Calculated properties

Task: estimate the PET-MAD-S 1.6 (machine-learned potential) result for ordered CsPbI<sub>1.75</sub>Cl<sub>1.25</sub> [Pm, #6].
Answer: highest zone-center phonon frequency of the computed cell 213.7 cm-1 and energy of mixing ΔE<sub>mix</sub> (reference states: CsPbI<sub>3</sub> and CsPbCl<sub>3</sub>, both in space group Pnma) 26.00 meV atom⁻¹

Task: estimate the PET-OMat-S (machine-learned potential) result for Mo<sub>6</sub>C<sub>2</sub>AsP [Amm2, #38].
Answer: highest zone-center phonon frequency of the computed cell 690.3 cm-1